DFT results

Formula	Case	Method	Remark	Ionic polarization calculated from formal charges [μC/cm2]
TiO₂ in the rutile structure with B on 1 of the Ti sites and F on 1 of the O sites in 8 formula units	lowest-energy arrangement identified, zero stress, space group P1, ideal rutile cell setting with a ≤ b	PBEsol	not checked against measurements; the cell is polar, so this may be a frozen ferroelectric's response; undoped rutile TiO2 comes out much too soft; includes local shifts around the defects	28.2
(La, Al) co-substituted perovskite SrTiO₃ (1 La on Sr sites and 1 Al on Ti sites per 4 formula units)	lowest-energy ordering found, film strained 0% biaxially in the (001) plane, symmetry P1, pseudocubic axes chosen so that a ≤ b	PBEsol	not checked against measurements; for one orientation of the dopants; the cell is polar, so this may be a frozen ferroelectric's response; omits the quantum motion that keeps real SrTiO3 non-polar; includes local shifts around the defects	4.4
anatase-phase TiO₂ in which 2 Sc and 1 Mo replace Ti atoms in a cell of 8 formula units	most stable configuration found, fully relaxed cell, Cm symmetry, parent anatase axes a ≤ b	r2SCAN+rVV10	not checked against measurements; the cell is polar, so this may be a frozen ferroelectric's response; includes local shifts around the defects	2.4
Al/Ta co-substituted rutile TiO₂ (1 Al and 1 Ta per 8 f.u., each replacing one Ti)	RuO₂-clamped (110) epitaxial film, most stable arrangement identified, space group Cm, ideal rutile axis convention with a ≤ b	PBEsol	not checked against measurements; for one orientation of the dopants; the cell is polar, so this may be a frozen ferroelectric's response; undoped rutile TiO2 comes out much too soft; includes local shifts around the defects	15.9
TiO₂:Zr (rutile, 1 Zr_Ti in 8 f.u.)	P1 structure, (101) film constrained to the SnO₂ lattice, directions refer to the ideal rutile unit cell	LDA	not checked against measurements; for one orientation of the dopants; the cell is polar, so this may be a frozen ferroelectric's response; undoped rutile TiO2 comes out much too soft; includes local shifts around the defects	5.7
perovskite SrTiO₃ with 1 Mg and 2 Nb both substituting for Ti per 8 formula units	lowest-energy config. found, stress = 0, SG P1, pseudocubic a ≤ b ≤ c	PBEsol	not checked against measurements; the cell is polar, so this may be a frozen ferroelectric's response; its symmetry isn't settled; omits the quantum motion that keeps real SrTiO3 non-polar; includes local shifts around the defects	7.5
Ruddlesden-Popper Sr3Ti2O7	(001) film at +1% biaxial strain, space group I4/mmm, the ideal Ruddlesden-Popper cell's axes a ≤ b	r2SCAN+rVV10	not checked against measurements; functionals disagree on whether it's polar	0.0
perovskite-phase PbTiO₃	0% biaxial strain in the (001) film plane, Amm2 symmetry, axes of the pseudocubic cell with a ≤ b	LDA	not checked against measurements; the cell is polar, so this may be a frozen ferroelectric's response	40.3
TiO₂:Sn (rutile, 1 Sn_Ti in 8 f.u.)	pseudomorphic (110) film on SnO₂, Cm symmetry, referred to the ideal rutile axes with a ≤ b	r2SCAN+rVV10	not checked against measurements; the cell is polar, so this may be a frozen ferroelectric's response; undoped rutile TiO2 comes out much too soft; includes local shifts around the defects	25.8
Sc-doped rutile TiO₂ with 2 Sc replacing Ti and 1 O vacancy per 16 formula units	lowest-energy arrangement identified, zero stress, space group P1, ideal rutile cell setting with a ≤ b	r2SCAN+rVV10	not checked against measurements; the rutile cell can't hold a distortion that may lower it; the cell is polar, so this may be a frozen ferroelectric's response; undoped rutile TiO2 comes out much too soft; includes local shifts around the defects	8.1
Al/Ta co-substituted rutile TiO₂ (1 Al and 1 Ta per 8 f.u., each replacing one Ti)	most stable candidate in the search, 0% biaxially strained (110) layer with Cm symmetry, rutile prototype axes with b ≥ a	PBEsol	not checked against measurements; for one orientation of the dopants; the cell is polar, so this may be a frozen ferroelectric's response; undoped rutile TiO2 comes out much too soft; includes local shifts around the defects	7.4
rutile TiO₂	(100) film clamped to the lattice of SnO2, space group Pnn2, the ideal rutile cell's axes	PBEsol	not checked against measurements; the cell is polar, so this may be a frozen ferroelectric's response; undoped rutile TiO2 comes out much too soft	60.3
perovskite SrTiO3 with 1 Zr for Ti in 4 formula units	(001) film at +2% biaxial strain, space group P1, pseudocubic axes a ≤ b	LDA	not checked against measurements; for one orientation of the dopants; the cell is polar, so this may be a frozen ferroelectric's response; omits the quantum motion that keeps real SrTiO3 non-polar; includes local shifts around the defects	22.0
anatase cell of 8 TiO₂ units with 1 of its titanium atoms replaced by hafnium	(001) film at +2% biaxial strain, space group P2, the ideal anatase cell's axes a ≤ b	PBEsol	not checked against measurements; the cell is polar, so this may be a frozen ferroelectric's response; includes local shifts around the defects	2.3
(Ta, N) co-substituted perovskite SrTiO₃ (1 Ta on Ti sites and 1 N on O sites per 4 formula units)	lowest-energy config. found, stress = 0, SG P4, pseudocubic a ≤ b ≤ c	PBEsol	not checked against measurements; the cell is polar, so this may be a frozen ferroelectric's response; omits the quantum motion that keeps real SrTiO3 non-polar; includes local shifts around the defects	10.1
perovskite-phase KTaO₃	+2% biaxial strain in the (001) film plane, Amm2 symmetry, axes of the pseudocubic cell with a ≤ b	r2SCAN+rVV10	not checked against measurements; the cell is polar, so this may be a frozen ferroelectric's response; the soft mode is very sensitive to the pseudopotentials	19.8
perovskite (BaTiO₃)_8 containing 5 substitutional Zr at Ti positions	one quasi-random cell, stress-free, space group Amm2, pseudocubic axes a ≤ b ≤ c	r2SCAN+rVV10	not checked against measurements; functionals give different space groups; the cell is polar, so this may be a frozen ferroelectric's response; includes local shifts around the defects	10.7
perovskite (SrTiO₃)_4 containing 1 substitutional Ba at Sr positions	(001)-oriented film under -1% biaxial strain, space group P4mm, pseudocubic setting with a ≤ b	r2SCAN+rVV10	not checked against measurements; for one orientation of the dopants; the cell is polar, so this may be a frozen ferroelectric's response; omits the quantum motion that keeps real SrTiO3 non-polar; includes local shifts around the defects	16.4
perovskite (SrTiO₃)_8 containing 5 substitutional Sn at Ti positions	SG P1, 1 SQS cell, unstressed, pc axes a ≤ b ≤ c	PBEsol	not checked against measurements; the cell is polar, so this may be a frozen ferroelectric's response; omits the quantum motion that keeps real SrTiO3 non-polar; includes local shifts around the defects	5.9
perovskite (SrTiO₃)_8 containing 4 substitutional Ba at Sr positions	one quasi-random cell, (001) film clamped to the lattice of SrVO3, space group P42mc, pseudocubic axes a ≤ b	r2SCAN+rVV10	not checked against measurements; for one orientation of the dopants; the cell is polar, so this may be a frozen ferroelectric's response; omits the quantum motion that keeps real SrTiO3 non-polar; includes local shifts around the defects	37.9
rutile-structured TiO₂ with 1 yttrium substituted for titanium and 1 interstitially incorporated hydrogen per 16 formula units	lowest-energy arrangement identified, zero stress, space group P1, ideal rutile cell setting with a ≤ b	PBEsol	not checked against measurements; the rutile cell can't hold a distortion that may lower it; the cell is polar, so this may be a frozen ferroelectric's response; undoped rutile TiO2 comes out much too soft; includes local shifts around the defects	9.8
(001) superlattice composed of the perovskites SrTiO₃ and BaTiO₃	1 and 1 cation planes in turn, stress-free, space group Cm, pseudocubic axes a ≤ b	LDA	not checked against measurements; the cell is polar, so this may be a frozen ferroelectric's response; omits the quantum motion that keeps real SrTiO3 non-polar	12.7
(110)-oriented TiO₂/HfO₂ superlattice in the rutile structure	1/1 cation-layer repeat, stress σ = 0, SG Pm, ideal rutile axes, a ≤ b	LDA	not checked against measurements; the cell is polar, so this may be a frozen ferroelectric's response; undoped rutile TiO2 comes out much too soft	18.8
perovskite (SrTiO₃)_8 containing 1 substitutional Cd at Sr positions	stress-free, space group C2, pseudocubic axes a ≤ b ≤ c	PBEsol	not checked against measurements; functionals disagree on whether it's polar; the cell is polar, so this may be a frozen ferroelectric's response; omits the quantum motion that keeps real SrTiO3 non-polar; includes local shifts around the defects	12.1
rutile TiO2 with 2 Al for Ti and 1 O vacancy in 16 formula units	lowest arrangement found, (101) film at -2% biaxial strain, space group P1, the ideal rutile cell's axes	LDA	not checked against measurements; the rutile cell can't hold a distortion that may lower it; for one orientation of the dopants; the cell is polar, so this may be a frozen ferroelectric's response; undoped rutile TiO2 comes out much too soft; includes local shifts around the defects	7.6
TiO₂ in the rutile structure with Al on 1 of the Ti sites and Cl on 1 of the O sites in 16 formula units	lowest in energy of the arrangements tried, relaxed to σ_ij = 0, Cm space group, indexed on the ideal rutile cell with a ≤ b	r2SCAN+rVV10	not checked against measurements; the rutile cell can't hold a distortion that may lower it; the cell is polar, so this may be a frozen ferroelectric's response; undoped rutile TiO2 comes out much too soft; includes local shifts around the defects	2.6
rutile TiO₂	(100) film clamped to the lattice of IrO2, space group Pnn2, the ideal rutile cell's axes	LDA	not checked against measurements; the cell is polar, so this may be a frozen ferroelectric's response; undoped rutile TiO2 comes out much too soft	43.1
Al/P co-substituted rutile TiO₂ (1 Al and 1 P per 16 f.u., each replacing one Ti)	lowest-energy arrangement identified, zero stress, space group P1, ideal rutile cell setting with a ≤ b	PBEsol	not checked against measurements; the rutile cell can't hold a distortion that may lower it; the cell is polar, so this may be a frozen ferroelectric's response; undoped rutile TiO2 comes out much too soft; includes local shifts around the defects	14.9
8-formula-unit perovskite SrHfO₃ cell containing 2 Nb in place of Hf and 1 vacant Sr site	lowest-energy config. found, stress = 0, SG P1, pseudocubic a ≤ b ≤ c	r2SCAN+rVV10	not checked against measurements; the cell is polar, so this may be a frozen ferroelectric's response; includes local shifts around the defects	3.4
rutile TiO2 with 1 Sc for Ti and 1 interstitial Li in 8 formula units	lowest arrangement found, stress-free, space group P-1, the ideal rutile cell's axes a ≤ b	LDA	not checked against measurements; functionals disagree on whether it's polar; undoped rutile TiO2 comes out much too soft; includes local shifts around the defects	0.0
TiO₂:Zr (rutile, 1 Zr_Ti in 8 f.u.)	(110) film at +2% biaxial strain, space group Cm, the ideal rutile cell's axes a ≤ b	LDA	not checked against measurements; functionals disagree on how polar it is; for one orientation of the dopants; the cell is polar, so this may be a frozen ferroelectric's response; its symmetry isn't settled; undoped rutile TiO2 comes out much too soft; includes local shifts around the defects	2.2
perovskite KNbO3	(001) film at 0% biaxial strain, space group R3m, pseudocubic axes a ≤ b	LDA	not checked against measurements; the cell is polar, so this may be a frozen ferroelectric's response	19.8